Q: What does DFT-PBEsol give for an In-on-Sn substitution (site 2 of 4) in tetragonal Sn8GeSi7 (No. 81) (1 in every 16 substituted)?
A: The substitution energy E_sub is 0.25 eV.

Task: estimate the DFT (r2SCAN) result for the anatase HfO2 (110) surface (No. 141) (d_slab = 5.6 Å).
Answer: VBM depth below vacuum 6.99 eV

Q: What does DFT-PBEsol give for a neutral Ca vacancy defect in tetragonal CaLaY2Ru intermetallic (No. 123) (30 atoms per supercell)?
A: The near-Fermi-level density of states (DOS, window half-width ≈ 0.4 eV) is 1.043 states/eV per atom.

Q: What does DFT-PBEsol give for the (100) surface of orthorhombic TaNi5 intermetallic (No. 65) (d_slab = 5.4 Å)?
A: The theoretical band gap is 0.00 eV.